First-principles data

Formula  Symmetry  System  Method  Result  observed
Ti2OSe2  Pnma  -  r2SCAN+rVV10  density 5.34 g/cm³; energy above competing phases 110 meV/atom; cohesive energy 5.50 eV/atom; states at Fermi level 0.25 per eV per atom  -
ordered Hg0.5Zn0.5F2  Cmc21  -  DFT-r2SCAN  density 7.38 g/cm³; energy above competing phases 76 meV/atom; cohesive energy 2.91 eV/atom  -
B2O3  P1  -  r2SCAN+rVV10  density 1.69 g/cm³; energy above competing phases 61 meV/atom; cohesive energy 6.75 eV/atom  B2O3 (amorphous, vitreous): density = 1.8766 g/cm³ (273 K); B2O3 (phase not stated): cohesive energy = 3145.7 kJ/mol (298.15 K, enthalpy of atomisation at 298 K)
Y4Sb3As  Pm-3m  -  r2SCAN+rVV10  density 5.83 g/cm³; energy above competing phases 43 meV/atom; cohesive energy 5.07 eV/atom; states at Fermi level 0.09 per eV per atom  -
Y2ZrGeTe6  P-1  -  r2SCAN+rVV10  density 5.57 g/cm³; energy above competing phases 40 meV/atom; cohesive energy 4.52 eV/atom  -
Au2F6O2  P-31m  -  r2SCAN+rVV10  density 4.31 g/cm³; energy above competing phases 215 meV/atom; cohesive energy 2.59 eV/atom  -
C3CrFe5  P2/m  -  DFT-PBEsol  density 7.38 g/cm³; energy above competing phases 31 meV/atom; states at Fermi level 0.90 per eV per atom  -
Co2Se5Y2  P-1  -  r2SCAN+rVV10  density 5.20 g/cm³; energy above competing phases 96 meV/atom; cohesive energy 4.83 eV/atom; states at Fermi level 0.22 per eV per atom  -
O5ScSr4  P-3m1  -  DFT-r2SCAN  density 5.09 g/cm³; energy above competing phases 148 meV/atom; cohesive energy 5.46 eV/atom; states at Fermi level 0.20 per eV per atom  -
CoFO2Sr  P-1  spin-paired calculation  r2SCAN+U  density 5.14 g/cm³  -
AsTi2  P63/mmc  -  r2SCAN+rVV10  density 5.33 g/cm³; cohesive energy 4.73 eV/atom; states at Fermi level 0.703 per eV per atom  -
MnNTi  P4/nmm  -  DFT-r2SCAN  density 5.75 g/cm³; energy above competing phases 35 meV/atom; cohesive energy 5.49 eV/atom; states at Fermi level 0.43 per eV per atom  -